Calculated properties

r2SCAN+rVV10 run on β-ZrF4(100) with one added ZrF4 unit, reaction Zr(CF3COO)3* + F* + CF3COOH(g) → Zr(CF3COO)4* + HF(g) at the added Zr atom (originally bonded to 6 F), 1.54 nm² cell (remark: not checked against measurements; a state may be metastable) finished: ΔE_rxn for the ligand-uptake step = 0.16 eV
r2SCAN+rVV10 run on unpassivated W(110) surface, reaction NH2* → NH* + H* (ligand's decomposition on a metal; following NH3 → NH2* + H), surface supercell of 1.13 nm² finished: transition-state interatomic distance of the N–H bond broken in the reaction = 1.21 Å, lower bound on the imaginary frequency of the transition state = 834 1/cm
PBE0-D3(BJ)/SMD//B3LYP-D4 run on Ti–O bond scission in Ti(OH)3-OTi(OH)3, a molecular model of TiO2, via acidic hydrolysis with H3O⁺ in water, hydrolytic pathway, 1 M etchant, 3 added explicit waters (remark: this method missed its lab check; the change with temperature is unreliable; the metal has fewer neighbors than in many solids, so may react far more easily than its film; the metal may hold too few waters; ωB97M-V's barriers on metals are below measured ones; forms with a further bridge, which can be much lower, were left out) finished: log10 of the per-bond transition state theory rate in s⁻¹ at 160 °C in 1 M etchant = 3.7
LDA run on perovskite superlattice with SrTiO3 and CaTiO3 layered parallel to the (110) plane, 1 and 3 cation planes in turn, stress-free, space group Pcc2, pseudocubic axes a ≤ b (remark: the same calculation in PBEsol on the r2SCAN+rVV10 structure missed its lab check) finished: aa component of the electronic dielectric tensor = 6.14, electronic dielectric constant ε∞ along b = 6.14, ε∞ along c = 5.84
binary-encounter-Bethe (BEB) theory on G0W0 levels//ωB97X-D3(BJ) run on gaseous AsCl2(hmds), name: (bis(trimethylsilyl)amino)dichloroarsine (remark: this method missed its lab check) finished: peak value of the total electron ionisation cross-section Q_ion = 38.8 Å²
rev-vdW-DF2 run on crystalline Ga(acac)3, hypothetical molecular crystal isostructural with its aluminum counterpart, space group P21/c, 4 formula units per primitive cell (remark: this method missed its lab check on differences between like compounds; melting and decomposition are ignored; this method overstates metal-organics' vapor pressures, on average over tenfold; a very soft mode may overstate the entropy and pressure; this functional's sublimation energies depend on the pseudopotentials) finished: vapour pressure at 75 °C expressed as log₁₀(p/Pa) = -0.2
DD-r2SCAN run on low quartz (silicon(IV) oxide), vacancy-F pair (V_O–F_O), spin-polarized, total moment 0 μB at charge state +3 and 1 μB at charge state +2, not the lowest-energy structure but a metastable one at charge state +3 (remark: one charge is never the lowest (negative U); the pair isn't bound at some charges; an unsure charge correction; such values missed their lab check) finished: ΔE_rel at q = +3, initial geometry q = +2 = 2.65 eV, ΔE_rel at q = +2, initial geometry q = +3 = 3.39 eV
rev-vdW-DF2 run on reaction RhCl(CO)2* → RhCl(CO)* + CO* on Si-terminated MnP-type RhSi(011) (axes b < a < c) precovered with 7.6 Cl per nm², A = 1.58 nm² (remark: the layer rearranges into a higher form than its reference, and a lower one may exist) finished: Rh-C bond length in the transition state (breaking bond) = 2.85 Å, modulus of the imaginary harmonic frequency of the transition structure on a rigid slab = 109 1/cm, Bader charge on the adsorbate in the transition state (net) = -0.90 e, E_ZPE(TS) − E_ZPE(IS) = -0.02 eV